First-principles data

When the reactant complex of the gas-phase ligand exchange Sn(N(CH3)2)4 + AlCl3 → Sn(N(CH3)2)3Cl + Al(N(CH3)2)Cl2 (S = 0) is calculated with ωB97X-D3(BJ), the r_Al–N (bond formed during the reaction) is 1.94 Å and the Mayer bond order of the Al–N bond formed in the reaction is 0.66. We ran ωB97X-D3(BJ) on an intermediate of the gas-phase ligand exchange Zr(N(CH3)2)4 + AlH3 → ZrH(N(CH3)2)3 + AlH2(N(CH3)2) (2S+1 = 1, both reactant-side and product-side bonds present) and found that its r_Al–N (bond formed during the reaction) is 1.92 Å and its Mayer bond order of the Al–N bond formed in the reaction is 0.64.